{"formula": "ordered Hf0.5Zr0.5O2", "sg": "P-1, #2", "case": "gold interstitial, chemically ordered alloy", "xc": "DD-RSH-CAM", "distance from the Au atom to its nearest neighbour, O (charge +3) [Å]": 1.95, "distance from the Au atom to its nearest neighbour, O (charge +1) [Å]": 2.06, "distance from the Au atom to its nearest neighbour, O (charge -1) [Å]": 2.19}
{"formula": "cubic dysprosium oxide", "case": "gold dopant on a dysprosium site, 24d site, 6-fold O coordination, mean distance 2.28 Å", "xc": "HSE06", "distance from the Au atom to its nearest neighbour, O (charge -4) [Å]": 2.44, "displacement of the Au atom from the lattice site (charge -4) [Å]": 1.27}
{"formula": "zircon-type hafnium silicate", "case": "gold dopant on a hafnium site", "xc": "HSE06", "distance from the Au atom to its nearest neighbour, O (charge -3) [Å]": 2.27, "displacement of the Au atom from the lattice site (charge -3) [Å]": 0.01}
{"formula": "rhombohedral barium titanate", "case": "gold dopant on a titanium site", "xc": "HSE06", "distance from the Au atom to its nearest neighbour, O (charge -3) [Å]": 2.23, "displacement of the Au atom from the lattice site (charge -3) [Å]": 0.04}
{"formula": "cubic perovskite strontium titanate", "case": "gold dopant on a titanium site", "xc": "DD-RSH-CAM", "distance from the Au atom to its nearest neighbour, O (charge +1) [Å]": 1.95, "displacement of the Au atom from the lattice site (charge +1) [Å]": 0.00, "distance from the Au atom to its nearest neighbour, O (charge -1) [Å]": 1.98, "displacement of the Au atom from the lattice site (charge -1) [Å]": 0.01, "distance from the Au atom to its nearest neighbour, O (charge -2) [Å]": 2.10, "displacement of the Au atom from the lattice site (charge -2) [Å]": 0.02}